DFT-HSE06 gives InAl2NP2 (space group Imm2) a calculated largest spacing between adjacent energy levels near the Fermi level of 1.731 eV and a calculated highest occupied to lowest unoccupied eigenvalue gap of 1.731 eV. DFT-r2SCAN gives a neutral Ga vacancy in NbFeNiGa (space group F-43m) (32-atom cell, from the pure elements) (remark: doubtful) a formation energy E_f of 3.82 eV. DFT-HSE06 predicts that Ga3AlSeTe5 (space group Cm) has a calculated bandgap energy of 1.25 eV. DFT-HSE06 gives the (100) YPd2Si surface (space group Pnma) (7.3 Å film) (remark: doubtful: it includes the strain energy of another functional's geometry) a surface energy σ of 1.74 J m-2. DFT-r2SCAN predicts that Rh_Ir (next to 4 Ir and 8 Nb) in Nb3Ir4Zn (space group P4/mmm) (1 in 16) has a lattice parameter a of 2.884 Å, a c-axis lattice parameter of 14.71 Å, a ⟨dNN⟩ (dopant site, 12-fold coordination) of 2.830 Å and a relative change in mean atomic volume of -0.070 %. r2SCAN+SOC gives the (100) UO3 surface (space group P2_12_12_1) (13.0 Å film) an ionization potential (IP) of 6.97 eV. r2SCAN+rVV10 predicts that an atomically thin sheet of CrClBr2 (space group C2/m) (2 layers) has a net magnetic moment μ of 0.75 μB per atom. DFT-HSE06 gives HfTi4C5 (space group I4/mmm) a calculated bandgap energy of 0.00 eV.